DFT results

Task: estimate the DFT-HSE06 result for a complex of substitutional Ba on the Hf site and a vacant O site (Ba(Hf)–Vac(O)) in monoclinic HfO2 (P21/c) (charge +1, spin 1/2, on the O site with 3 Hf at a mean 2.08 Å, about C1 symmetry, nucleus: Hf with 7 O at 2.06 to 2.25 Å, 3.39 Å from the atom with the most spin) (remark: this charge is never the stable one; the isotropic part lacks core polarization).
Answer: smallest-magnitude principal value of the ¹⁷⁷Hf hyperfine tensor -5.43 MHz, ¹⁷⁷Hf A-tensor eigenvalue of intermediate magnitude -5.57 MHz and principal component of A(¹⁷⁷Hf) with the largest absolute value -5.88 MHz

Task: estimate the DFT-HSE06 result for a complex of substitutional Al on the Si site and substitutional N on the O site (Al(Si)–N(O)) in hafnon (HfSiO4) (charge +3, spin 1/2, about C1 symmetry, nucleus: Hf with 8 O at 2.07 to 2.64 Å, 3.44 Å from the atom with the most spin) (remark: the isotropic part lacks core polarization).
Answer: smallest-magnitude principal value of the ¹⁷⁷Hf hyperfine tensor 3.83 MHz, ¹⁷⁷Hf A-tensor eigenvalue of intermediate magnitude 4.03 MHz and principal component of A(¹⁷⁷Hf) with the largest absolute value 7.93 MHz